Simulation summary

crystal	space group	functional	bulk modulus [GPa]
SnCSi6	Pmm2	DFT (LDA)	96
B4P2BiSb	P-4m2	DFT-HSE06	130
CdCN2	C2/m	DFT-PBEsol	98
Ta2TiMoP4	P3m1	PET-MAD-S 1.6 (machine-learned potential)	160
TiMo2	Fd-3m	DFT-PBEsol	210
NbZn2Ga	P4/mmm	DFT-PBEsol	143
ScCuTe2	P-421m	GAM	36
V2AlZn5	C222	MACE-MPA-0 (machine-learned potential)	105
MgAgSb	P63mc	DFT-PBEsol	66
Mg2RhAu4	I4/mmm	DFT-PBEsol	126
TaPtIn	F-43m	PET-OMat-S (machine-learned potential)	156
NbIrGe	P-6m2	DFT-PBEsol	244
In2GaAlSb2P2	P1	DFT-PBEsol	60
In2CO	P-4m2	DFT-PBEsol	110
Ti3Mo4	R3m	MACE-MPA-0 (machine-learned potential)	184
RbAgH3	I4/mmm	DFT-PBEsol	18
P2Se3	P21/m	DFT-PBEsol	24
Mg2NiAu3	R-3m	DFT-HSE06	109
ZnGa2SnN4	I-4	PET-OMAD-S (machine-learned potential)	161
Y4SbS3	Cmmm	DFT-PBEsol	90
Rb2GaAlO4	I-4	DFT-PBEsol	71
Nb6RhPt	Pm-3	DFT-PBEsol	222
CoSnO2	P63/mmc	DFT-PBEsol	163
ZrCuGaAl	Pmmm	DFT-PBEsol	122
Hf4AgZnN2	P-6m2	DFT-PBEsol	156
SrCaZnGa	F-43m	HSEsol	35
Fe4Cu5	I4/mmm	DFT-r2SCAN	155
Zn3HgS2Se2	C2	Stillinger-Weber (force field)	77
MoFeCoSi	F-43m	DFT-HSE06	218
MgCd3Se4	P-43m	PET-OMAD-S (machine-learned potential)	49
LiTaPtZn	F-43m	PET-OMat-S (machine-learned potential)	159
Hf2TiSnC4	P3m1	MACE-MPA-0+D3(BJ) (machine-learned potential)	134